1. single-layer CuInP2S6 with the CuInP2S6 structure, biaxial strain: -1%, relaxed, initial structure: polar, dipole: up: DFT-r2SCAN (remark: the same calculation in r2SCAN+rVV10 missed its lab check) height of the mobile cation above the layer's middle 1.391 Å